First-principles data

Task: estimate the r2SCAN+rVV10 result for a free-standing (110) film of 4 cation layers cut from rutile (P42/mnm) GeO2 (at -2% biaxial strain, bare) (remark: not checked against measurements).
Answer: effective coordination number (ECN) in cation layer 1 from the surface, top and bottom averaged 5.3 and effective coordination number (ECN) in cation layer 2 from the surface, top and bottom averaged 5.9

Task: estimate the HSE06 on r2SCAN geometries result for a Zn atom (neighbours O at 1.87, 1.89 and 1.97 Å; nearest metal Zn at 2.87 Å; 1.81 Å from the defect) at an O vacancy (charge +1; the missing O was bonded to 1 Ga and 3 Zn; nearest metals Ga at 1.7 Å, Zn at 1.8 Å, Zn at 2.6 Å, Zn at 2.6 Å and Zn at 3.5 Å) in amorphous Ga-Zn oxide (Ga:Zn = 1:2) (remark: a learned potential made the glass; this form is never the stable one in HSE06).
Answer: s-orbital spin population in the atom's PAW sphere 0.012 electrons, p component of the local spin magnetization in the PAW sphere 0.028 electrons and spin-up minus spin-down d occupation in the atom's PAW sphere 0.017 electrons

Q: What does HSE06 on r2SCAN geometries give for a Ga atom (bonded to 5 O; 2.81 Å from the defect) at an O vacancy (charge 0; the missing O was bonded to 1 In, 1 Ga and 1 Zn; nearest metals Ga at 1.8 Å, In at 2.1 Å, Zn at 2.4 Å, Ga at 2.8 Å and Ga at 3.2 Å) in amorphous InGaZnO$_4$ (remark: such values missed their lab check; a learned potential made the glass; it may ionize in a larger cell)?
A: The gallium-71 quadrupolar coupling C_Q is 19.8 MHz.

Q: What does harmonic transition-state theory on rev-vdW-DF2 give for CH$_3$CH(CH$_3$)OH* dissociation to CH$_3$C(CH$_3$)OH* and H* on the Ru(0001) surface with 1.9 preadsorbed EtCp ligands per nm² (1.59 nm² cell) (remark: this method missed its lab check on clean surfaces' barriers; may be too fast, as any rise to the separated fragments isn't counted)?
A: The log₁₀ of the forward rate constant k$_f$ (s⁻¹) at 200 °C is 2.4, the log₁₀ of the forward rate constant k$_f$ (s⁻¹) at 300 °C is 4.1 and the log₁₀ of the forward rate constant k$_f$ (s⁻¹) at 400 °C is 5.3.

Task: estimate the PBE0-D3(BJ)//ωB97X-D3(BJ) result for dissociative ionization of gas-phase NbOF$_3$ by electron impact to give NbOF$_2$⁺ + F + 2e⁻ (remark: not checked against measurements).
Answer: 0 K thermochemical threshold energy 14.93 eV

Task: estimate the RPBE + harmonic transition-state theory on rescaled r2SCAN geometries and vibrations result for I$_\text{i}$ diffusion in Rh in Fm$\bar{3}$m, cubic (on the way I takes a site of Rh and pushes that atom out, under 1 bar each of HI and H2, as if the solution stayed dilute and no compound formed) (remark: not checked against measurements; the small cell strains the interstitial, raising its energy; the small cell strains the saddle, raising its energy; one saddle of the network is mostly a move of host atoms, with an assumed prefactor; the barrier differs much at the rougher settings that chose the path).
Answer: base-10 logarithm of the permeability in atoms per meter per second at 100 °C -101.6, base-10 logarithm of the permeability in atoms per meter per second at 400 °C -48.5 and base-10 logarithm of the permeability in atoms per meter per second at 800 °C -23.8

Q: What does rev-vdW-DF2 give for CH$_2$CCH$_2$* on Ir(211) (remark: this method missed its lab check on binding energies)?
A: The ΔG of adsorption at 200 °C and a pressure of 10 Pa, harmonic adsorbate model is -1.63 eV, the ΔG of adsorption at 300 °C and a pressure of 10 Pa, harmonic adsorbate model is -1.35 eV and the ΔG of adsorption at 400 °C and a pressure of 10 Pa, harmonic adsorbate model is -1.07 eV.

Q: What does r2SCAN+SOC + Boltzmann transport with a constant mean free path give for HfCuSi$_2$ in P4/nmm, tetragonal (r2SCAN structure) (remark: not checked against measurements)?
A: The three-axis average of the transverse orbital MR at a field-mean free path product of 100 T nm is 2.3 %, the three-axis average of the transverse orbital MR at a field-mean free path product of 1000 T nm is 59 %, the orbital Δρ$_∥$/ρ$_0$ averaged over three axes at Bℓ = 100 T·nm is 1.1 % and the orbital Δρ$_∥$/ρ$_0$ averaged over three axes at Bℓ = 1000 T·nm is 18 %.